Calculated properties

- amorphous SiOCN (hydrogen content 11 at.%, cell composition Si40O40N18C10H14), reaction Si-N + H2 → Si-H + H-N of one molecule with one Si-N bond, one typical site, r(Si–N) = 1.71 Å, CN of attacked Si = 1 O + 3 N, CN of leaving N = 3 Si, θ(Si–N–Si) = 117°, 135° from the reacting bond: PBE0-D3(BJ) on r2SCAN+rVV10 geometries (remark: barely checked against measurements; the glass is a bond-switching model; probably about 0.2 eV too low, to judge by coupled cluster on molecules; the attacked bond doesn't fully break; a higher saddle may lie on the way) relative TS energy ΔE_TS (w.r.t. the gas-phase reactant and guest-free glass) 2.62 eV, reaction barrier measured from the molecule's most stable state beside the bond 1.23 eV
- clean TiN(100) surface, reaction TiCl4 → TiCl3* + Cl* at a full inhibitor layer of acetylacetone (enol) (bound by Hacac → C5H7O2* + ½ H2; 3.4 per nm²), cell footprint 1.78 nm²: optB88-vdW//r2SCAN+rVV10 (remark: not checked against measurements) apparent activation energy relative to the separated reactants 0.56 eV, transition-state energy difference between the inhibited and uninhibited surfaces (inhibited − uninhibited, each at its best site) 3.37 eV, energy of the adsorbed products relative to the separated reactants -0.17 eV
- amorphous SiO2 with 4.1 OH per nm², reaction O-H* + AlMe2(OiPr) → O-AlMe(OiPr)* + CH4 (AlMe2(OiPr) = isopropoxodimethylaluminium) at a full inhibitor layer of (dimethylamino)trimethylsilane (bound by SiMe3(NMe2) + H* → SiC3H9* + C2H7N; 2.8 per nm²), less one molecule per cell,, 1.45 nm² cell: r2SCAN+rVV10 (remark: not checked against measurements; an unconfirmed saddle; one patch of a glass that a learned potential made; the slab has a lower form) apparent activation energy relative to the separated reactants -0.46 eV, activation barrier from the adsorbed state 0.65 eV, transition-state energy difference between the inhibited and uninhibited surfaces (inhibited − uninhibited, each at its best site) 0.76 eV
- amorphous Si3N4 with 4.3 NH2 and 4.3 NH per nm², reaction N-H* + RuCpEt(CO)2 → N-RuEt(CO)2* + CpH (RuCpEt(CO)2 = dicarbonyl(cyclopentadienyl)(ethyl)ruthenium) at a full inhibitor layer of acetic acid (bound by AcOH + NH2* → C2H3O2* + NH3; 4.3 per nm²), 1.16 nm² cell: rev-vdW-DF2//r2SCAN+rVV10 (remark: not checked against measurements; its edge-sharing tetrahedra may be unusually reactive; one patch of a glass that a learned potential made; the slab has a lower form) apparent activation energy relative to the separated reactants 2.18 eV, activation barrier from the adsorbed state 2.91 eV, transition-state energy difference between the inhibited and uninhibited surfaces (inhibited − uninhibited, each at its best site) 1.30 eV, energy of the adsorbed products relative to the separated reactants 1.35 eV, overall reaction energy, separated reactants to separated products 1.56 eV